Crystal & Space group & Case & Functional & Result \\
\hline
silver bismuth chloride (AgBiCl$_{4}$) & - & two-dimensional crystal, +4% uniaxial strain along the shortest lattice vector & GGA-PBE & conduction band minimum below the vacuum level 5.11 eV \\
scandium gallium aluminum nitride (ScGaAl$_{2}$N$_{4}$) & Pm & - & GGA-PBEsol & static dielectric constant κ 10.6 \\